At the r2SCAN on HSE06 geometries level, F on O's site in α-Al2O3 in R-3c (charge 0, spin 1/2, about C2 symmetry, nucleus: Al with 6 O at 1.86 to 1.99 Å, 3.51 Å from the atom with the most spin, mean of 2 alike) (remark: this charge is never the stable one; the isotropic part lacks core polarization) shows an isotropic component of the aluminum-27 hyperfine interaction of 20.3 MHz and a ²⁷Al dipolar hyperfine coupling b (A∥ = a_iso + 2b) of 0.58 MHz.
At the HSE06 level, As on Al's site in wurtzite AlN in P63mc (charge -3, spin 1/2, about C1 symmetry, nucleus: Al with 4 N at 1.87 to 1.95 Å and 1 As at 2.52 Å, 2.52 Å from the atom with the most spin) (remark: this charge is never the stable one; the isotropic part lacks core polarization) shows an isotropic component of the aluminum-27 hyperfine interaction of 25.9 MHz and a ²⁷Al dipolar hyperfine coupling b (A∥ = a_iso + 2b) of 8.76 MHz.